We ran r2SCAN+U+rVV10 shifted to the HSE06 gap on Mn(NH$_2$SO$_3$)$_2$·4H$_2$O (P2$_1$/c, no. 14) and found that its zero-frequency electronic refractive index is 1.57, its electronic contribution to the dielectric constant is 2.46, its optical constant n at 589 nm is 1.58, its birefringence Δn at long wavelengths is 0.043, its birefringence Δn at 589 nm is 0.044 and its ν$_d$ is 78. We ran r2SCAN+rVV10 shifted to the HSE06 gap on C$_{11}$H$_{17}$F$_3$N$_2$O$_2$ (P$\bar{1}$, no. 2) and found that its zero-frequency electronic refractive index is 1.62, its electronic contribution to the dielectric constant is 2.62, its optical constant n at 589 nm is 1.65, its birefringence Δn at long wavelengths is 0.228, its birefringence Δn at 589 nm is 0.283 and its ν$_d$ is 24. We ran r2SCAN+rVV10 shifted to the HSE06 gap on C$_6$H$_7$ClINO$_4$ (P$\bar{1}$, no. 2) and found that its zero-frequency electronic refractive index is 1.78, its electronic contribution to the dielectric constant is 3.18, its optical constant n at 589 nm is 1.82, its birefringence Δn at long wavelengths is 0.317, its birefringence Δn at 589 nm is 0.355 and its ν$_d$ is 27. When SrZnCmRuO$_6$ (Pc, no. 7) is calculated with r2SCAN shifted to the HSE06 gap, the zero-frequency electronic refractive index is 2.41, the electronic contribution to the dielectric constant is 5.80, the optical constant n at 589 nm is 2.60, the birefringence Δn at long wavelengths is 0.050, the birefringence Δn at 589 nm is 0.078 and the direct absorption onset at α = 1 μm⁻¹ is 2.67 eV. We ran r2SCAN+U+rVV10 shifted to the HSE06 gap on Na6CoBr6Cl2 (R-3m) and found that its zero-frequency electronic refractive index is 1.70, its electronic contribution to the dielectric constant is 2.88, its optical constant n at 589 nm is 1.73, its ν$_d$ is 35, its direct absorption onset at α = 1 μm⁻¹ is 4.41 eV and its theoretical absorption onset energy minus bandgap is 0.45 eV. When Cs$_3$AgHg$_2$Cl$_8$ (P$\bar{3}$m1, no. 164) is calculated with r2SCAN+rVV10 shifted to the HSE06 gap, the zero-frequency electronic refractive index is 1.84, the electronic contribution to the dielectric constant is 3.37, the optical constant n at 589 nm is 1.91, the birefringence Δn at long wavelengths is 0.066, the birefringence Δn at 589 nm is 0.056 and the direct absorption onset at α = 1 μm⁻¹ is 3.08 eV. When RbMg(CO$_3$)F (P$\bar{6}$2m, no. 189) is calculated with r2SCAN shifted to the HSE06 gap, the zero-frequency electronic refractive index is 1.54, the electronic contribution to the dielectric constant is 2.36, the optical constant n at 589 nm is 1.55, the birefringence Δn at long wavelengths is 0.117, the birefringence Δn at 589 nm is 0.123 and the ν$_d$ is 78. We ran r2SCAN+rVV10 shifted to the HSE06 gap on C$_5$H$_{13}$NO$_7$ (P2$_1$, no. 4) and found that its zero-frequency electronic refractive index is 1.55, its electronic contribution to the dielectric constant is 2.41, its optical constant n at 589 nm is 1.56, its birefringence Δn at long wavelengths is 0.018, its birefringence Δn at 589 nm is 0.018 and its ν$_d$ is 68.